Calculated properties

Calculations on F24MgNa8Ni4Sr3 in P1, #1 with DFT (r2SCAN) yield a formation energy of -3.10 eV atom⁻¹.
With r²SCANh, we obtain for GaAlP2 in P-4m2 a formation energy of -0.66 eV atom⁻¹.
With PBE+U, we obtain for CoFeO3 in R3c, #161 a formation energy of -1.38 eV atom⁻¹.
Calculations on CuDy2Ge4O12 in P-1, #2 with DFT (r2SCAN) yield a formation energy of -2.29 eV atom⁻¹.
With r²SCAN+rVV10, we obtain for Li2Mn2OS2 in I4/mmm, #139 a formation energy of -1.44 eV atom⁻¹.
Calculations on Ba2NO3Ta in Immm, #71 with DFT (r2SCAN) yield a formation energy of -2.71 eV atom⁻¹.
Calculations on BrTl in P2_12_12_1, #19 with r²SCAN+rVV10 yield a formation energy of -0.92 eV atom⁻¹. In experiments on BrTl (Pm-3m), the formation enthalpy is -41.5 kcal/mol (298 K).
With optB86b-vdW, we obtain for AuClSe2 in Cmcm, #63 a formation energy of -0.24 eV atom⁻¹.
With r²SCAN+U, we obtain for CrO4RbSn in Pm, #6 a formation energy of -2.07 eV atom⁻¹.
Calculations on SrRuP in P213 with r²SCAN+rVV10 yield a formation energy of -0.76 eV atom⁻¹.
Calculations on Na3Cd2Bi3 in Cmcm with r²SCAN+rVV10 yield a formation energy of -0.29 eV atom⁻¹.
Calculations on O6TaTiV in P4_2nm, #102 with DFT (PBE) yield a formation energy of -2.73 eV atom⁻¹.
With hybrid DFT (HSE06), we obtain for La3CN in C2/m a formation energy of -0.59 eV atom⁻¹.
Calculations on As4Cu3La3 in I-43d, #220 with r²SCAN+rVV10 yield a formation energy of -1.04 eV atom⁻¹.
Calculations on BPdZr in F-43m, #216 with DFT (r2SCAN) yield a formation energy of -0.36 eV atom⁻¹.
With DFT (PBE), we obtain for Ba3SrTa2O9 in P-3m1 (no spin) a formation energy of -2.98 eV atom⁻¹.
With DFT (r2SCAN), we obtain for AlCoLu in P3m1, #156 a formation energy of -0.35 eV atom⁻¹.
Calculations on F3LiPb in R-3, #148 with r²SCAN+rVV10 yield a formation energy of -2.66 eV atom⁻¹.
With r²SCAN+rVV10, we obtain for RuReCl7 in C2 a formation energy of -0.85 eV atom⁻¹.
With r²SCAN+rVV10, we obtain for BaP2Pd2 in P4/mmm, #123 a formation energy of -0.90 eV atom⁻¹.
Calculations on HZr in P4/nmm, #129 with DFT (PBEsol) yield a formation energy of -0.41 eV atom⁻¹.
Calculations on CoGdGe in Pnma, #62 with DFT (r2SCAN) yield a formation energy of -0.57 eV atom⁻¹.
Calculations on Ge7Li4O16 in R-3m, #166 with DFT (r2SCAN) yield a formation energy of -1.92 eV atom⁻¹.
Calculations on Ac2GaO6Y in R-3, #148 with hybrid DFT (HSE06) yield a formation energy of -3.13 eV atom⁻¹.